Simulation summary

r2SCAN with semicore states gives an O atom (bonded to 2 In and 1 Ga at 1.88 to 2.13 Å) in amorphous InGaZnO4 of low density (5.53 g/cm³) (defect-free, quenched sample 4) (remark: such values missed their lab check; a learned potential made the glass) an electric quadrupole coupling constant C_Q of the O-17 nucleus of 4.65 MHz.